When inverse spinel Ga₂MgO₄ in Imma is calculated with PBEsol+D3(BJ), the calculated largest Eg near the Fermi energy is 2.639 eV and the calculated occupied-unoccupied gap is 2.639 eV.

When ScInO3 in R32 is calculated with LDA, the volume per atom is 12 Å^3/atom.